DFT results

With PET-OMat-S (machine-learned potential), we obtain for Co₂OS in R3m (remark: doubtful: it relaxed to a cell whose proportions differ from the given one's by over 8%) a mean atomic volume of 12.7 Å³/atom.
Calculations on ScCdInO₄ in R3m with r2SCAN meta-GGA yield a calculated smallest valence-to-conduction band gap at the same k-point of 1.749 eV.